Computed values

r²SCAN run on Li2MgIrGe [R3m, rhombohedral], element: Li finished: principal component of the electric field gradient at the lithium nucleus = 0.235 10²¹ V/m², Li quadrupolar asymmetry parameter η_Q = 0.00, ⁷Li quadrupolar coupling constant = 0.228 MHz, ⁷Li NQR frequency = 0.114 MHz